Calculated properties

r2SCAN meta-GGA predicts that tetragonal La<sub>2</sub>TiRh<sub>3</sub>Ge<sub>4</sub> in P-4m2 has a reflectance (λ = 450 nm) of 43 %, a reflectance (λ = 550 nm) of 47 %, a reflectance (λ = 633 nm) of 53 % and a reflectance (λ = 650 nm) of 54 %. r2SCAN meta-GGA gives cubic YNi<sub>4</sub>Zn in F-43m a reflectance (λ = 450 nm) of 47 %, a reflectance (λ = 550 nm) of 63 %, a reflectance (λ = 633 nm) of 69 % and a reflectance (λ = 650 nm) of 69 %. r2SCAN meta-GGA predicts that tetragonal ordered LaMg<sub>0.5</sub>Zn<sub>1.5</sub>Ge<sub>2</sub> in P-4m2 has a reflectance (λ = 450 nm) of 57 %, a reflectance (λ = 550 nm) of 55 %, a reflectance (λ = 633 nm) of 54 % and a reflectance (λ = 650 nm) of 54 %. r2SCAN meta-GGA predicts that monoclinic Ba<sub>3</sub>Pd<sub>4</sub>Al<sub>2</sub> in C2/m has a reflectance (λ = 450 nm) of 43 %, a reflectance (λ = 550 nm) of 50 %, a reflectance (λ = 633 nm) of 55 % and a reflectance (λ = 650 nm) of 57 %. r2SCAN meta-GGA predicts that ScTi2Ta in P4/mmm has a reflectance (λ = 450 nm) of 47 %, a reflectance (λ = 550 nm) of 49 %, a reflectance (λ = 633 nm) of 51 % and a reflectance (λ = 650 nm) of 51 %. r2SCAN meta-GGA predicts that Ca2RuRhGe2 in P-4m2 has a reflectance (λ = 450 nm) of 39 %, a reflectance (λ = 550 nm) of 47 %, a reflectance (λ = 633 nm) of 50 % and a reflectance (λ = 650 nm) of 50 %. r2SCAN meta-GGA predicts that cubic VMnFeGe in F-43m has a reflectance (λ = 450 nm) of 69 %, a reflectance (λ = 550 nm) of 62 %, a reflectance (λ = 633 nm) of 67 % and a reflectance (λ = 650 nm) of 66 %. r2SCAN meta-GGA predicts that monoclinic USc<sub>2</sub>NbC<sub>4</sub> in P2/m has a reflectance (λ = 450 nm) of 44 %, a reflectance (λ = 550 nm) of 47 %, a reflectance (λ = 633 nm) of 44 % and a reflectance (λ = 650 nm) of 44 %. r2SCAN meta-GGA gives orthorhombic TaAl<sub>3</sub> in Pmmn a reflectance (λ = 450 nm) of 56 %, a reflectance (λ = 550 nm) of 54 %, a reflectance (λ = 633 nm) of 53 % and a reflectance (λ = 650 nm) of 53 %. r2SCAN meta-GGA gives tetragonal AmZnSbO in P4/nmm a reflectance (λ = 450 nm) of 33 %, a reflectance (λ = 550 nm) of 33 %, a reflectance (λ = 633 nm) of 30 % and a reflectance (λ = 650 nm) of 29 %. r2SCAN meta-GGA predicts that monoclinic Rh<sub>6</sub>SiB<sub>3</sub> in P2<sub>1</sub>/m has a reflectance (λ = 450 nm) of 41 %, a reflectance (λ = 550 nm) of 46 %, a reflectance (λ = 633 nm) of 53 % and a reflectance (λ = 650 nm) of 54 %. r2SCAN meta-GGA predicts that ZrNbSi2 in Pmc21 has a reflectance (λ = 450 nm) of 46 %, a reflectance (λ = 550 nm) of 49 %, a reflectance (λ = 633 nm) of 52 % and a reflectance (λ = 650 nm) of 53 %. r2SCAN meta-GGA predicts that La2Ir4Ga3Sb in P-4m2 has a reflectance (λ = 450 nm) of 50 %, a reflectance (λ = 550 nm) of 50 %, a reflectance (λ = 633 nm) of 55 % and a reflectance (λ = 650 nm) of 57 %. r2SCAN meta-GGA gives tetragonal CaPd<sub>4</sub>Sb<sub>2</sub> in P4<sub>2</sub>/mnm a reflectance (λ = 450 nm) of 49 %, a reflectance (λ = 550 nm) of 55 %, a reflectance (λ = 633 nm) of 59 % and a reflectance (λ = 650 nm) of 61 %. r2SCAN meta-GGA predicts that orthorhombic HfCu<sub>7</sub>Al<sub>5</sub> in Imm2 has a reflectance (λ = 450 nm) of 56 %, a reflectance (λ = 550 nm) of 58 %, a reflectance (λ = 633 nm) of 60 % and a reflectance (λ = 650 nm) of 61 %. r2SCAN meta-GGA gives tetragonal MgNb<sub>2</sub>Ru<sub>5</sub>B<sub>2</sub> in P4/mbm a reflectance (λ = 450 nm) of 55 %, a reflectance (λ = 550 nm) of 57 %, a reflectance (λ = 633 nm) of 56 % and a reflectance (λ = 650 nm) of 56 %. r2SCAN meta-GGA predicts that cubic Co<sub>2</sub>BeGe in Fm-3m has a reflectance (λ = 450 nm) of 49 %, a reflectance (λ = 550 nm) of 51 %, a reflectance (λ = 633 nm) of 51 % and a reflectance (λ = 650 nm) of 51 %. r2SCAN meta-GGA gives Zr6CoZn2 in P-62m a reflectance (λ = 450 nm) of 54 %, a reflectance (λ = 550 nm) of 56 %, a reflectance (λ = 633 nm) of 58 % and a reflectance (λ = 650 nm) of 57 %. r2SCAN meta-GGA predicts that Zr2RhSi in Amm2 has a reflectance (λ = 450 nm) of 49 %, a reflectance (λ = 550 nm) of 56 %, a reflectance (λ = 633 nm) of 58 % and a reflectance (λ = 650 nm) of 59 %. r2SCAN meta-GGA predicts that hexagonal Ca<sub>2</sub>AuAl<sub>3</sub> in P6<sub>3</sub>/mmc has a reflectance (λ = 450 nm) of 57 %, a reflectance (λ = 550 nm) of 57 %, a reflectance (λ = 633 nm) of 56 % and a reflectance (λ = 650 nm) of 56 %. r2SCAN+rVV10 gives trigonal CdBiSb in P3m1 a reflectance (λ = 450 nm) of 80 %, a reflectance (λ = 550 nm) of 78 %, a reflectance (λ = 633 nm) of 75 % and a reflectance (λ = 650 nm) of 76 %. r2SCAN meta-GGA predicts that orthorhombic SrSeF in Immm has a reflectance (λ = 450 nm) of 29 %, a reflectance (λ = 550 nm) of 30 %, a reflectance (λ = 633 nm) of 24 % and a reflectance (λ = 650 nm) of 23 %. r2SCAN meta-GGA gives monoclinic Ni<sub>3</sub>BAs in C2/m a reflectance (λ = 450 nm) of 49 %, a reflectance (λ = 550 nm) of 55 %, a reflectance (λ = 633 nm) of 57 % and a reflectance (λ = 650 nm) of 57 %. r2SCAN meta-GGA gives cubic RuRhCuGe in F-43m a reflectance (λ = 450 nm) of 49 %, a reflectance (λ = 550 nm) of 50 %, a reflectance (λ = 633 nm) of 49 % and a reflectance (λ = 650 nm) of 50 %.